unsupported 6-cation-layer Hf₀.₅Zr₀.₅O₂ (1̄11) slab cleaved from the monoclinic P21/c phase, Hf and Zr in alternate planes, with 2 H2O taken up on each face, doped with 1 Ge for Hf per 44 Å² cell, dopants in the second cation layer at the face with the higher vacuum level before doping by r2SCAN+rVV10 (remark: not checked against measurements; sensitive to the arrangement of H) => vacuum-level step of the doped film minus that of the undoped film (each as the originally higher-level face minus the other) 0.02 eV
N replacing O near the interface of an amorphous Al₂O₃ layer on amorphous InGa₃Zn₂O₈, 0.7 Å from interface 1 in a-Al₂O₃, coordinated by 3 Al by HSE06 hybrid DFT (remark: one site in one model; a lower electronic state wasn't relaxed; includes a wider rearrangement of the stack; not converged with the cell's size; an unsure charge correction; its depth differs with its charge; this method missed its lab check) => disproportionation energy U_eff for 2 D^q → D^(q+1) + D^(q−1), q = +4 1.17 eV, disproportionation energy U_eff for 2 D^q → D^(q+1) + D^(q−1), q = +3 -1.86 eV
the reaction Ru(cymene)(tmm)* → Ru(CH2C(CH)CH2)(cymene)* + H* on Ru(0001) precovered with 7.5 O per nm², 1.59 nm² cell, cymene: p-cymene, tmm: trimethylenemethane by RPBE//rev-vdW-DF2 (remark: any barrier to entering the layer is left out) => transition-state energy relative to the gas-phase reactant 1.17 eV
clean (1̄11) surface of monoclinic HfO₂, one impact of a neutral 5 eV H atom, normal incidence, impact line 0.80 Å from an O atom 1.2 Å below the top and 1.59 Å from a Hf atom 1.2 Å below the top, slab at 0 K, at peak force on the projectile by RPBE on r2SCAN geometries (remark: not checked against measurements; one trajectory, not a mean) => E_pot − E_pot(slab at rest, projectile at ∞) 4.31 eV
Co(N,N,N',N'-tetramethylethylenediamine)Cl₂* + SiCl₃* → Co(N,N,N',N'-tetramethylethylenediamine)Cl* + SiCl₄* on Si-terminated CoSi₂(111), tmeda: tetramethylethylenediamine by harmonic transition-state theory on rev-vdW-DF2 (remark: this method missed its lab check on barriers; close to its periodic image, so may depend on the cell's size; further bonds break past the saddle) => log10 of the forward reaction rate per site in s⁻¹ at unit coverages and 200 °C 6.9, log10 of the forward reaction rate per site in s⁻¹ at unit coverages and 300 °C 7.9, log10 of the forward reaction rate per site in s⁻¹ at unit coverages and 400 °C 8.5
HfB₂ (hafnium boride) (P6/mmm, No. 191), vacancy-mediated migration of lanthanum, substitutional on the Hf site, paired with V_Hf by r2SCAN meta-GGA (remark: this method missed its lab check; may not be converged with the cell's size) => Q at fixed vacancy concentration 6.34 eV
hydrogenated amorphous silicon carbide (SiC:H) with 42% H (modelled as Si40C44H60), reaction Si-C + HBr → Si-Br + H-C of one molecule with one Si-C bond, lowest found in a search over such bonds by r2SCAN+rVV10 (remark: barely checked against measurements; the glass is a bond-switching model; probably about 0.2 eV too low, to judge by coupled cluster on molecules) => barrier height ΔE‡ relative to the infinitely separated molecule and glass 0.48 eV
corundum (Al₂O₃), pair made of a carbon substitutional on oxygen and a gallium substitutional on aluminum, charge +3, spin 1/2, about C1 symmetry, nucleus: O with 1 C at 1.40 Å and 3 Al at 1.90 to 2.21 Å, 1.4 Å from the atom with the most spin by r2SCAN on HSE06 geometries => ¹⁷O nuclear quadrupole coupling e²Qq/h -7.96 MHz, N↑ − N↓ in the atom's Voronoi cell 0.080 electrons